Relaxed structures from a DFT study of Si on Sb's site at the Ga core of the 30° Shockley partial in GaSb (F-43m)

They can include metastable forms and reference structures, such as a clean host or a free molecule. Learned potentials proposed many of the starting structures, and made any amorphous part.

The defect in the dipole's cell (Ga288Sb287Si, charge -1), relaxed in r2SCAN:
576
Lattice="23.1983 -21.2788 1.0439 21.9976 21.2788 -0.9209 0 0 17.3492" pbc="T T T"
Sb 13.516 10.191 -0.389
Ga 16.041 11.072 -0.25
Ga 31.079 11.06 -0.315
Sb 18.606 6.642 -0.195
Sb 26.133 6.621 -0.163
Ga 21.119 7.514 -0.161
Ga 28.629 7.499 -0.223
Sb 21.087 10.169 -0.175
Sb 28.595 10.152 -0.227
Ga 23.595 11.047 -0.17
Sb 16.064 13.737 -0.228
Ga 26.093 14.587 -0.164
Sb 23.711 3.084 -0.076
Ga 18.674 3.988 -0.124
Ga 26.207 3.968 -0.105
Sb 23.593 13.703 -0.132
Ga 18.591 14.604 -0.144
Sb 26.119 17.243 -0.085
Sb 18.656 17.259 -0.058
Ga 21.176 18.155 -0.027
Sb 14.019 -0.48 0.149
Ga 23.833 0.43 0.053
Ga 16.462 0.453 0.059
Ga 14.037 -3.143 0.304
Ga 29.07 -3.097 0.262
Sb 31.694 -7.497 0.433
Sb 34.234 -3.869 0.428
Ga 11.611 -6.83 0.501
Ga 34.213 -6.55 0.533
Sb 11.629 -4.215 0.508
Sb 9.08 -7.586 0.64
Ga 6.607 -3.132 0.772
Ga 36.784 -3.019 0.923
Sb 6.649 -0.453 0.934
Ga 4.212 0.479 1.046
Sb 44.577 -0.456 1.173
Ga 42.091 0.44 1.219
Sb 36.942 -0.373 1.348
Sb 4.563 3.121 1.304
Ga 7.118 3.99 1.375
Sb 7.178 6.652 1.478
Ga 37.325 4.024 1.59
Sb 37.355 6.67 1.647
Ga 9.714 7.506 1.692
Sb 12.36 3.048 1.831
Sb 34.833 3.206 1.819
Ga 32.368 7.553 1.792
Sb 32.344 10.195 1.824
Ga 12.256 11.107 1.754
Ga 14.866 3.982 1.949
Sb 14.811 6.642 1.863
Sb 29.891 6.629 1.936
Sb 17.31 10.186 1.933
Sb 10.367 -0.674 2.005
Ga 29.956 3.972 2.001
Sb 22.376 6.625 2.017
Ga 17.33 7.526 1.957
Ga 24.879 7.503 2.007
Sb 24.844 10.156 1.995
Ga 27.344 11.034 1.95
Ga 19.828 11.058 1.991
Sb 19.839 13.715 2.028
Sb 27.333 13.686 1.985
Ga 22.35 14.598 2.047
Sb 32.521 -0.439 2.133
Sb 19.944 3.094 2.069
Sb 27.469 3.085 2.066
Ga 22.447 3.971 2.08
Sb 22.4 17.255 2.134
Ga 24.906 18.151 2.112
Sb 25.136 -0.455 2.212
Ga 20.099 0.445 2.244
Ga 27.631 0.431 2.168
Ga 22.754 -17.272 2.344
Sb 17.611 -0.448 2.289
Ga 12.735 0.44 2.262
Sb 20.252 -18.173 2.373
Sb 22.827 -14.616 2.426
Ga 25.337 -13.728 2.439
Ga 22.829 -6.642 2.439
Sb 22.771 -3.987 2.37
Ga 17.754 -3.102 2.396
Ga 25.275 -3.107 2.375
Ga 17.844 -13.72 2.488
Sb 17.851 -11.067 2.518
Sb 25.365 -11.069 2.471
Ga 20.347 -10.181 2.471
Ga 27.881 -10.186 2.518
Sb 20.328 -7.527 2.455
Sb 27.877 -7.527 2.493
Ga 15.314 -6.663 2.536
Sb 15.273 -4.008 2.482
Sb 30.356 -3.978 2.477
Ga 32.869 -3.055 2.526
Ga 30.393 -6.637 2.575
Ga 10.337 -3.264 2.614
Ga 34.826 0.684 2.643
Sb 32.941 -11.093 2.685
Ga 12.851 -10.225 2.66
Sb 12.835 -7.582 2.693
Sb 35.478 -7.493 2.739
Ga 7.827 -6.717 2.826
Sb 7.842 -4.073 2.887
Ga 38.012 -6.643 2.982
Ga 8.109 0.453 2.994
Sb 38.061 -3.985 3.07
Ga 40.611 -3.126 3.166
Sb 3.042 -0.459 3.216
Ga 0.564 0.452 3.278
Sb 40.883 -0.471 3.391
Ga 38.411 0.387 3.471
Sb 8.43 3.07 3.529
Sb 38.535 3.079 3.722
Ga 36.118 7.543 3.838
Ga 10.997 3.889 3.923
Sb 10.994 6.579 3.894
Ga 33.633 4.16 3.979
Sb 33.593 6.769 3.976
Ga 13.515 7.509 4.006
Sb 13.516 10.187 3.952
Ga 31.098 11.048 4.019
Sb 18.598 6.637 4.144
Ga 28.641 7.512 4.111
Sb 28.601 10.163 4.108
Ga 16.04 11.07 4.093
Sb 16.058 13.734 4.125
Sb 16.152 3.094 4.162
Sb 31.213 3.087 4.157
Ga 18.667 3.98 4.217
Ga 26.21 3.966 4.23
Sb 26.145 6.622 4.171
Ga 21.112 7.511 4.177
Sb 21.087 10.168 4.161
Ga 23.595 11.049 4.167
Sb 23.603 13.708 4.203
Ga 18.583 14.601 4.201
Ga 26.107 14.593 4.171
Sb 26.155 17.254 4.249
Ga 31.285 0.405 4.315
Sb 23.717 3.086 4.258
Sb 18.635 17.258 4.298
Ga 21.154 18.152 4.318
Sb 28.811 -0.456 4.395
Sb 21.396 -0.45 4.398
Ga 16.294 0.449 4.428
Ga 23.884 0.435 4.374
Sb 23.991 -18.163 4.507
Ga 26.512 -17.263 4.524
Ga 21.51 -3.103 4.529
Sb 13.793 -0.475 4.544
Ga 19.016 -17.281 4.564
Sb 19.079 -14.621 4.64
Sb 26.591 -14.606 4.612
Ga 21.577 -13.73 4.605
Sb 21.596 -11.071 4.637
Ga 24.102 -10.185 4.636
Sb 24.087 -7.528 4.618
Ga 26.598 -6.65 4.646
Ga 19.075 -6.647 4.625
Sb 19.019 -3.993 4.561
Sb 26.545 -3.995 4.567
Ga 14.01 -3.125 4.645
Ga 29.054 -3.101 4.609
Ga 29.115 -13.723 4.68
Sb 29.155 -11.059 4.702
Ga 16.605 -10.188 4.698
Sb 16.583 -7.537 4.689
Sb 14.121 -11.099 4.791
Ga 31.681 -10.174 4.826
Sb 31.698 -7.498 4.77
Ga 11.549 -6.655 4.848
Sb 34.248 -3.876 4.77
Ga 34.221 -6.559 4.87
Sb 11.524 -3.983 4.861
Sb 9.074 -7.581 4.977
Ga 6.667 -3.144 5.103
Ga 36.821 -3.075 5.248
Sb 6.91 -0.477 5.21
Ga 34.905 0.691 5.159
Ga 4.407 0.452 5.336
Sb 44.503 -0.458 5.55
Ga 42.022 0.444 5.629
Sb 4.589 3.11 5.631
Sb 37.193 -0.46 5.682
Ga 7.132 3.982 5.693
Sb 7.189 6.647 5.803
Ga 37.348 4.047 5.915
Sb 37.364 6.687 5.989
Ga 9.721 7.505 6.022
Sb 34.877 3.189 6.071
Ga 12.255 11.109 6.092
Sb 12.321 3.03 6.188
Sb 14.798 6.625 6.207
Ga 32.361 7.565 6.181
Sb 32.343 10.203 6.184
Ga 14.847 3.958 6.295
Ga 29.946 3.977 6.306
Sb 29.885 6.633 6.276
Ga 17.32 7.516 6.297
Ga 24.882 7.501 6.339
Sb 17.306 10.178 6.273
Sb 24.843 10.154 6.33
Ga 27.343 11.029 6.289
Ga 19.826 11.051 6.327
Sb 27.327 13.68 6.328
Sb 32.755 -0.379 6.417
Sb 19.95 3.094 6.403
Sb 27.461 3.085 6.408
Ga 22.452 3.971 6.416
Sb 22.379 6.625 6.351
Sb 19.842 13.708 6.363
Ga 22.353 14.596 6.38
Ga 24.914 18.156 6.436
Ga 20.126 0.444 6.54
Sb 22.407 17.254 6.463
Sb 17.645 -0.453 6.559
Sb 25.1 -0.458 6.58
Ga 27.581 0.431 6.556
Sb 20.24 -18.169 6.723
Ga 22.747 -17.269 6.69
Sb 22.768 -3.989 6.714
Ga 17.757 -3.107 6.719
Ga 25.27 -3.109 6.717
Sb 22.823 -14.612 6.768
Ga 17.854 -13.713 6.825
Ga 25.332 -13.718 6.78
Sb 25.367 -11.06 6.809
Ga 20.35 -10.179 6.812
Sb 20.326 -7.525 6.799
Sb 27.887 -7.515 6.83
Ga 22.826 -6.643 6.782
Sb 15.277 -4.013 6.801
Sb 30.38 -3.955 6.81
Ga 12.568 0.424 6.763
Sb 17.853 -11.062 6.859
Ga 27.884 -10.177 6.859
Ga 15.321 -6.668 6.86
Ga 30.407 -6.62 6.91
Ga 32.898 -3.015 6.86
Sb 32.943 -11.094 7.022
Ga 12.854 -10.234 6.96
Sb 12.84 -7.591 6.957
Sb 35.472 -7.492 7.085
Ga 10.307 -3.259 7.139
Ga 7.821 -6.729 7.17
Ga 38.003 -6.639 7.338
Sb 7.818 -4.088 7.259
Sb 38.04 -3.979 7.448
Ga 40.585 -3.114 7.522
Sb 3.097 -0.451 7.481
Ga 7.936 0.48 7.498
Ga 0.616 0.453 7.567
Sb 10.289 -0.666 7.75
Sb 40.764 -0.452 7.795
Sb 8.391 3.093 7.886
Ga 38.273 0.468 7.961
Sb 38.507 3.131 8.088
Sb 10.984 6.588 8.236
Ga 36.114 7.552 8.183
Ga 10.975 3.901 8.272
Ga 33.654 3.993 8.303
Sb 33.63 6.653 8.304
Ga 13.509 7.512 8.345
Sb 13.516 10.19 8.29
Sb 28.595 10.151 8.447
Ga 16.041 11.071 8.432
Ga 31.079 11.059 8.361
Sb 16.171 3.091 8.498
Sb 31.182 3.114 8.486
Sb 18.606 6.642 8.48
Sb 26.133 6.62 8.511
Ga 21.119 7.514 8.513
Ga 28.63 7.498 8.453
Sb 21.087 10.169 8.5
Ga 23.595 11.047 8.504
Sb 16.063 13.736 8.468
Sb 23.593 13.703 8.542
Ga 18.59 14.603 8.533
Ga 26.093 14.587 8.51
Ga 31.421 0.471 8.57
Sb 23.712 3.083 8.598
Ga 18.674 3.988 8.55
Ga 26.207 3.967 8.571
Sb 26.119 17.243 8.589
Sb 18.652 17.259 8.627
Ga 21.172 18.155 8.65
Sb 21.343 -0.45 8.749
Sb 28.922 -0.447 8.694
Ga 23.834 0.43 8.73
Ga 16.462 0.453 8.733
Sb 24.003 -18.163 8.839
Sb 14.019 -0.48 8.824
Ga 19.011 -17.277 8.917
Ga 26.523 -17.265 8.851
Sb 26.596 -14.607 8.941
Ga 21.575 -13.728 8.947
Sb 19.003 -3.989 8.901
Sb 26.558 -3.985 8.903
Ga 21.497 -3.102 8.868
Ga 29.072 -3.096 8.944
Sb 19.075 -14.617 8.984
Ga 29.122 -13.733 9.01
Sb 21.601 -11.069 8.976
Sb 29.157 -11.065 9.038
Ga 16.593 -10.191 9.038
Ga 24.106 -10.181 8.976
Sb 16.566 -7.537 9.03
Sb 24.096 -7.524 8.955
Ga 19.061 -6.644 8.966
Ga 26.607 -6.642 8.982
Ga 14.037 -3.144 8.978
Sb 14.098 -11.075 9.132
Sb 31.694 -7.497 9.11
Sb 34.231 -3.867 9.119
Ga 31.68 -10.174 9.162
Ga 11.611 -6.83 9.174
Ga 34.212 -6.55 9.214
Sb 11.629 -4.216 9.182
Sb 9.081 -7.587 9.315
Ga 6.607 -3.132 9.446
Ga 36.782 -3.024 9.623
Sb 6.648 -0.453 9.607
Ga 4.211 0.48 9.719
Sb 44.578 -0.457 9.861
Ga 42.094 0.441 9.937
Sb 4.563 3.122 9.979
Ga 7.118 3.992 10.049
Sb 36.967 -0.395 10.121
Sb 7.178 6.654 10.153
Ga 37.323 4.032 10.313
Sb 37.356 6.676 10.335
Ga 9.715 7.509 10.367
Ga 12.256 11.114 10.43
Sb 12.36 3.048 10.506
Sb 34.838 3.193 10.503
Sb 14.812 6.642 10.538
Ga 32.369 7.552 10.474
Sb 32.345 10.193 10.5
Ga 14.867 3.982 10.624
Sb 29.892 6.629 10.611
Ga 17.33 7.525 10.633
Sb 17.311 10.184 10.612
Ga 27.344 11.034 10.625
Sb 10.367 -0.674 10.677
Sb 19.944 3.094 10.743
Sb 27.469 3.085 10.742
Ga 29.956 3.972 10.682
Sb 22.377 6.625 10.691
Ga 24.88 7.503 10.681
Sb 24.844 10.156 10.669
Ga 19.828 11.058 10.666
Sb 19.839 13.715 10.705
Sb 27.333 13.686 10.659
Ga 22.35 14.597 10.721
Sb 32.542 -0.432 10.82
Ga 22.448 3.971 10.754
Sb 22.4 17.254 10.81
Ga 24.906 18.151 10.786
Sb 25.14 -0.454 10.889
Ga 12.735 0.44 10.936
Ga 20.099 0.445 10.918
Ga 27.636 0.431 10.85
Ga 22.755 -17.271 11.024
Sb 22.771 -3.987 11.045
Sb 17.611 -0.448 10.964
Sb 20.253 -18.171 11.061
Sb 22.828 -14.614 11.104
Ga 25.338 -13.726 11.115
Sb 25.367 -11.067 11.147
Ga 20.349 -10.18 11.147
Sb 20.328 -7.525 11.13
Ga 22.829 -6.641 11.114
Ga 17.754 -3.102 11.07
Ga 25.275 -3.106 11.05
Ga 17.846 -13.717 11.171
Sb 17.852 -11.065 11.195
Ga 27.882 -10.184 11.194
Sb 27.879 -7.525 11.168
Ga 15.314 -6.663 11.21
Sb 15.273 -4.008 11.156
Sb 30.363 -3.973 11.154
Ga 32.878 -3.049 11.23
Ga 12.851 -10.225 11.333
Ga 30.395 -6.631 11.253
Ga 10.337 -3.264 11.288
Sb 32.942 -11.089 11.361
Sb 12.835 -7.582 11.366
Sb 35.478 -7.486 11.42
Ga 34.841 0.687 11.392
Ga 7.827 -6.717 11.5
Sb 7.842 -4.073 11.56
Ga 38.006 -6.615 11.672
Ga 8.11 0.454 11.667
Sb 38.041 -3.956 11.793
Ga 40.596 -3.116 11.844
Sb 3.047 -0.459 11.892
Ga 0.572 0.452 11.959
Sb 40.844 -0.463 12.085
Sb 8.431 3.07 12.203
Ga 38.342 0.32 12.355
Sb 38.53 3.047 12.424
Ga 36.114 7.553 12.519
Ga 10.997 3.89 12.597
Sb 10.995 6.581 12.568
Sb 13.517 10.191 12.627
Ga 33.64 4.149 12.663
Sb 33.596 6.76 12.654
Ga 13.515 7.512 12.68
Ga 31.097 11.048 12.694
Sb 16.152 3.094 12.837
Sb 31.215 3.087 12.834
Sb 18.599 6.635 12.818
Sb 26.145 6.622 12.846
Ga 28.64 7.512 12.786
Sb 21.088 10.168 12.836
Sb 28.601 10.164 12.783
Ga 23.596 11.049 12.842
Ga 16.04 11.076 12.768
Sb 16.057 13.74 12.802
Ga 26.108 14.593 12.846
Sb 23.717 3.087 12.933
Ga 18.667 3.978 12.892
Ga 26.21 3.967 12.906
Ga 21.113 7.511 12.852
Sb 23.604 13.707 12.877
Ga 18.583 14.608 12.876
Sb 26.156 17.253 12.923
Ga 23.884 0.435 13.049
Ga 31.306 0.407 13.002
Sb 18.633 17.262 12.971
Ga 21.152 18.151 12.992
Sb 28.827 -0.454 13.073
Sb 21.396 -0.449 13.072
Ga 16.294 0.449 13.102
Sb 23.994 -18.163 13.185
Ga 26.514 -17.261 13.2
Sb 19.019 -3.992 13.236
Sb 26.547 -3.994 13.242
Ga 21.51 -3.102 13.204
Sb 13.792 -0.474 13.218
Ga 19 -17.288 13.251
Sb 19.078 -14.626 13.32
Sb 26.593 -14.604 13.288
Ga 21.575 -13.731 13.281
Sb 21.596 -11.071 13.313
Ga 24.101 -10.184 13.311
Sb 24.088 -7.528 13.293
Ga 19.075 -6.645 13.3
Ga 26.599 -6.649 13.321
Ga 14.01 -3.125 13.319
Ga 29.056 -3.1 13.285
Ga 29.117 -13.719 13.355
Sb 29.159 -11.054 13.377
Ga 16.604 -10.185 13.374
Sb 16.583 -7.535 13.364
Sb 31.709 -7.484 13.444
Sb 34.298 -3.834 13.448
Sb 14.119 -11.091 13.467
Ga 31.685 -10.162 13.5
Ga 11.548 -6.654 13.521
Ga 34.229 -6.519 13.543
Sb 11.523 -3.982 13.535
Sb 9.074 -7.58 13.651
Ga 6.667 -3.144 13.778
Ga 36.852 -2.829 13.942
Sb 6.915 -0.477 13.884
Ga 35.057 0.621 13.909
Ga 4.413 0.452 14.011
Sb 44.509 -0.461 14.226
Si 37.153 -0.433 14.332
Ga 42.024 0.427 14.306
Sb 4.592 3.111 14.305
Ga 7.134 3.984 14.367
Sb 7.19 6.649 14.477
Ga 37.349 4.062 14.593
Sb 34.891 3.159 14.738
Sb 37.362 6.697 14.666
Ga 9.722 7.509 14.696
Ga 12.257 11.119 14.764
Sb 12.321 3.03 14.863
Sb 14.799 6.626 14.881
Sb 29.885 6.634 14.95
Ga 32.361 7.565 14.854
Sb 17.308 10.176 14.945
Sb 32.342 10.203 14.859
Ga 14.847 3.958 14.969
Ga 29.946 3.978 14.98
Sb 22.379 6.625 15.026
Ga 17.321 7.515 14.97
Ga 24.882 7.501 15.013
Sb 24.843 10.155 15.005
Ga 27.343 11.03 14.964
Ga 19.827 11.052 15.001
Sb 19.844 13.709 15.036
Sb 27.327 13.68 15.003
Sb 32.796 -0.365 15.092
Sb 19.95 3.094 15.078
Sb 27.461 3.085 15.082
Ga 22.452 3.972 15.09
Ga 22.354 14.596 15.054
Sb 22.409 17.253 15.135
Ga 24.915 18.156 15.11
Sb 17.645 -0.453 15.234
Ga 20.126 0.445 15.214
Ga 27.582 0.431 15.226
Sb 25.101 -0.458 15.253
Sb 20.243 -18.181 15.398
Ga 22.744 -17.271 15.365
Sb 22.823 -14.614 15.443
Sb 22.767 -3.988 15.388
Ga 17.757 -3.106 15.394
Ga 25.27 -3.109 15.39
Ga 12.568 0.425 15.438
Ga 17.852 -13.709 15.5
Ga 25.331 -13.718 15.455
Sb 17.854 -11.059 15.534
Sb 25.367 -11.06 15.484
Ga 20.35 -10.177 15.487
Ga 27.884 -10.176 15.533
Sb 20.326 -7.524 15.474
Sb 27.888 -7.515 15.503
Ga 15.32 -6.666 15.535
Ga 22.827 -6.642 15.456
Sb 15.276 -4.012 15.476
Sb 30.384 -3.953 15.482
Ga 32.899 -3.002 15.514
Ga 12.851 -10.229 15.635
Sb 12.839 -7.587 15.632
Ga 30.408 -6.617 15.582
Sb 32.945 -11.089 15.695
Sb 35.475 -7.481 15.752
Ga 7.821 -6.728 15.845
Ga 10.307 -3.259 15.814
Sb 7.818 -4.087 15.934
Ga 37.999 -6.603 16.001
Sb 38.037 -3.94 16.088
Ga 40.585 -3.099 16.194
Sb 3.105 -0.452 16.154
Ga 0.626 0.452 16.236
Ga 7.937 0.48 16.173
Sb 10.29 -0.666 16.427
Ga 38.159 0.395 16.395
Sb 40.716 -0.439 16.451
Sb 8.392 3.093 16.56
Sb 38.496 3.069 16.733
Ga 10.975 3.902 16.947
Sb 10.984 6.588 16.909
Ga 36.11 7.56 16.853
Ga 33.659 3.988 16.952
Sb 33.63 6.65 16.974
Ga 13.509 7.513 17.018
Ga 31.421 0.468 17.22
Sb 16.171 3.091 17.172
Sb 31.186 3.114 17.157
Sb 21.341 -0.45 17.423
Sb 28.921 -0.447 17.364
Sb 24.006 -18.164 17.511
Ga 26.525 -17.265 17.525
Ga 21.497 -3.102 17.543
Ga 18.988 -17.295 17.58
Sb 26.597 -14.607 17.615
Ga 21.568 -13.734 17.619
Sb 21.598 -11.074 17.65
Ga 24.103 -10.184 17.65
Sb 24.095 -7.526 17.629
Ga 19.061 -6.644 17.64
Sb 19.003 -3.988 17.576
Sb 26.557 -3.986 17.577
Sb 19.069 -14.631 17.654
Ga 29.123 -13.733 17.684
Sb 29.157 -11.066 17.711
Ga 16.592 -10.189 17.712
Sb 16.566 -7.535 17.705
Ga 26.606 -6.643 17.655
Sb 14.095 -11.069 17.807
Ga 31.68 -10.174 17.835
